{"formula": "C4Ta3V", "sg": "P21/m", "case": "(001) biaxial strain, ε = +1%", "xc": "DFT-PBEsol", "longest distance from C to its first shell of neighbours [Å]": 2.258, "strain normal to the (001) plane [%]": -0.682}
{"formula": "BC5Hf3Ta3", "sg": "Cm", "case": "(001) biaxial strain, ε = -0.8%", "xc": "DFT-PBEsol", "longest distance from C to its first shell of neighbours [Å]": 2.306, "strain normal to the (001) plane [%]": 0.475}
{"formula": "ZrTaC2", "sg": "Pmm2", "case": "-0.75% biaxial strain in the (001) plane", "xc": "DFT-PBEsol", "longest distance from C to its first shell of neighbours [Å]": 2.338, "strain normal to the (001) plane [%]": 0.451}
{"formula": "ordered Ge0.5SiSn0.5C", "sg": "Imm2", "xc": "DFT (r2SCAN)", "longest distance from C to its first shell of neighbours [Å]": 2.028}
{"formula": "CGeSiSn", "sg": "Pmm2", "case": "at 12 GPa", "xc": "DFT (r2SCAN)", "longest distance from C to its first shell of neighbours [Å]": 1.860, "change in volume [%]": -9.349}
{"formula": "SiCN2H5BrCl2", "sg": "Pmm2", "case": "at 0.5 GPa", "xc": "rev-vdW-DF2", "longest distance from C to its first shell of neighbours [Å]": 1.091, "change in volume [%]": -2.349}
{"formula": "CGeSnTi", "sg": "Pmm2", "xc": "DFT-PBE", "longest distance from C to its first shell of neighbours [Å]": 2.169}
{"formula": "ordered Sn0.5Si4.5C", "sg": "Cm", "case": "-1% [010] uniaxial strain", "xc": "DFT-PBEsol", "longest distance from C to its first shell of neighbours [Å]": 2.181, "mean transverse strain [%]": 0.223}
{"formula": "C2Mn5", "sg": "C2/c", "case": "(001) biaxial strain, ε = -1.5%", "xc": "DFT-PBEsol", "longest distance from C to its first shell of neighbours [Å]": 2.147, "strain normal to the (001) plane [%]": 1.326}
{"formula": "CSi", "sg": "Pmm2", "case": "(010) biaxial strain, ε = +2.4%", "xc": "DFT (r2SCAN)", "longest distance from C to its first shell of neighbours [Å]": 1.915, "strain normal to the (010) plane [%]": -1.390}
{"formula": "C2PbSi", "sg": "Pmm2", "case": "at 2 GPa", "xc": "rev-vdW-DF2", "longest distance from C to its first shell of neighbours [Å]": 1.502, "change in volume [%]": -3.499}
{"formula": "C2N2Ta3W", "sg": "Cm", "case": "(100) biaxial strain, ε = +1.2%", "xc": "DFT-PBE", "longest distance from C to its first shell of neighbours [Å]": 2.279, "strain normal to the (100) plane [%]": -0.373}